LaYNb2O8 (C2) | LDA | me*: 1.28 m0